Calculated properties

Q: What does r2SCAN shifted to the HSE06 gap give for CaCrO₄ (space group Cmcm)?
A: The threshold energy for direct absorption of 1 per micrometer is 3.93 eV, the theoretical absorption threshold measured from the band-gap energy is 0.25 eV, the threshold energy for direct absorption of 10 per micrometer is 4.13 eV, the absorption coefficient at 589 nm from direct transitions is 0.00 per μm and the maximum theoretical PV efficiency for a 0.5-micrometer-thick absorber (direct absorption only) is 0.2 %.